Calculated properties

When FeCoNi(100) (I4mm) (4.9 Å thick) is calculated with DFT-PBEsol, the work function is 4.55 eV. When In$_3$Ga$_2$P$_2$As$_3$ (Imm2) is calculated with DFT-PBEsol, the energy of mixing from Ga5P2As3 and In5P2As3 in the Imm2 structure is 20.40 meV/atom. We ran DFT (LDA) on a nanosheet of MgCdI$_4$ (C2/m) (layer count 1) (remark: doubtful: it includes the strain energy of another functional's geometry) and found that its energy of formation is -1.13 eV/atom. We ran revPBE on WMo(010) (Cmmm) (8.9 Å thick) and found that its density of states within about 0.2 eV of the Fermi level is 0.784 states/eV per atom. When MgSiN2 (Pna21) is measured, the density is 3140 kg/m³ (ceramic, 300 K). We ran PBE+D3(BJ) on MgSiN$_2$ (magnesium silicon nitride) (R3m) and found that its lattice constant a is 3.070 Å, its lattice constant c is 15.84 Å, its density is 3.097 g/cm³, its mean distance to the nearest neighbour is 1.782 Å and its mean distance from Mg to its 4 nearest neighbours is 2.000 Å. When Bi substituting for Se (site 3 of 3) in TiMo3Se3Te5 (P3m1) (1 in 9) is calculated with rev-vdW-DF2, the lattice constant a is 3.509 Å, the lattice constant c is 27.09 Å, the mean distance from the doped site to its 3 nearest neighbours is 2.898 Å and the change in volume per atom is 1.340 %. When Co$_6$NiRuSi$_{16}$ (Fm$\bar{3}$m) is calculated with DFT-PBEsol, the energy of formation is -0.52 eV/atom. We ran DFT-PBE on RuNiAl$_2$(110) (P4/mmm) (10.5 Å thick) (remark: doubtful: it includes the strain energy of another functional's geometry) and found that its surface energy is 1.92 J/m2. When a (0001) thin film of TaMo$_4$ (parent-cubic {111} orientation, with a thickness of about 14 Å) is calculated with DFT-PBEsol, the density of states within about 0.2 eV of the Fermi level is 0.726 states/eV per atom. Experimentally, CdSe (F-43m) has a = 6.052 Å (zincblende, 300 K) and a density of 5.674 g/cm³ (sphalerite). When zinc-blende cadmium(II) selenide is calculated with DFT (r2SCAN), the lattice constant a is 6.138 Å, the density is 5.497 g/cm³, the mean distance to the nearest neighbour is 2.658 Å and the mean distance from Se to its 4 nearest neighbours is 2.658 Å. When Bi$_2$AlRuO$_6$ (R$\bar{3}$) is calculated with DFT (r2SCAN), the largest spin moment on one atom is 0.764 μB. We ran DFT-PBEsol on TaNbC$_2$(11$\bar{2}$0) (R$\bar{3}$m) (9.4 Å thick) and found that its surface energy is 3.47 J/m2. We ran DFT-PBEsol on MgCdSe$_2$ (I$\bar{4}$2d) and found that its volume is 27.1 Å³/atom. When NiW(110) (P4/mmm) (9.4 Å thick) is calculated with DFT (r2SCAN), the surface energy is 3.01 J/m2. When NbW$_2$CN$_2$(100) (C2) (6.1 Å thick) is calculated with DFT (r2SCAN), the density of states within about 0.2 eV of the Fermi level is 0.436 states/eV per atom. We ran DFT-PBE on a neutral nitrogen monovacancy (site 8 of 8) in GeSi$_2$N$_4$ (Pm) (28 atoms/cell) and found that its mean outward shift of the defect site's first shell of neighbours is -0.011 Å and its largest shift of a host atom is 0.046 Å. When Ti$_2$SiGe(100) (C2/m) (8.7 Å thick) is calculated with DFT (LDA), the work function is 3.91 eV. We ran DFT-PBEsol on a (100) thin film of CrO$_2$ (chromium(IV) oxide) (~9 Å thick) and found that its lattice constant a is 2.895 Å, its lattice constant b is 4.400 Å, its mean distance to the nearest neighbour is 1.824 Å and its height between the outermost atoms is 8.399 Å. When h-TiAl$_2$(100) (11.8 Å thick) is calculated with DFT-PBE, the density of states within about 0.2 eV of the Fermi level is 0.646 states/eV per atom. We ran SevenNet-0 (machine-learned potential) on a neutral Na-on-As antisite in Na3As (P63/mmc) (24-atom cell, Na-rich) and found that its defect formation energy is 1.07 eV. When a (0001) thin film of TaGe$_2$ (tantalum digermanide) (thickness ≈ 9 Å, Nb substituted for the outermost Ta) is calculated with DFT-PBEsol, the work function is 4.25 eV. We ran rev-vdW-DF2 on the (100) face of HfZrO$_4$ (hafnium zirconate) (Cmmm) (13.8 Å thick) and found that its ionization energy is 7.61 eV. When carbon incorporated on the nitrogen sublattice (next to 3 Al and 1 Ga) in GaAlN$_2$ (P3m1) (substituted fraction x = 1/18) is calculated with DFT-PBEsol, the lattice constant a is 3.152 Å, the lattice constant c is 5.122 Å, the mean distance from the doped site to its 4 nearest neighbours is 1.959 Å and the change in volume per atom is 0.911 %. When Pb substituting for Ga (site 3 of 3) in Ga3AlAs2P2 (P1) (1 in 12) is calculated with hybrid DFT (HSE06), the calculated widest gap near the Fermi level is 1.350 eV and the calculated gap between filled and empty levels is 0.000 eV.